First-principles data

α-cristobalite SiO2(101) with 4.9 single silanols per nm², reaction O-SiH(NMe2)2* + H → O-SiH(NMe2)(NMeCH2)* + H2 (hydrogen abstraction by a radical; following O-H* + SiH(NMe2)3 → O-SiH(NMe2)2* + HNMe2; the grafted Si is bonded to one O of the surface), 1.63 nm² cell; ωB97M-V//r²SCAN+rVV10 (remark: not checked against measurements); adsorption energy before reaction (negative if bound) 0.11 eV; reaction energy from separated reactants to separated products -0.34 eV; E(separated products, best site found) − E(separated reactants) -0.50 eV; energy change from separated reactants to products still adsorbed on the surface -0.39 eV; desorption energy of the gaseous product 0.04 eV
Si(110):H (1 H per top Si), etch step (*Si)(*SiH)2SiH + CF3(g) → (*Si)(*SiH)2Si• + CHF3(g) (CF3• taking H), in-plane cell area of 1.25 nm²; r²SCAN+rVV10 (remark: not checked against measurements); reactant adsorption energy (negative if bound) -0.18 eV; reaction energy from separated reactants to separated products -1.15 eV; relative energy of the adsorbed product state (separated reactants = 0) -1.30 eV; desorption energy of the gas-phase product 0.16 eV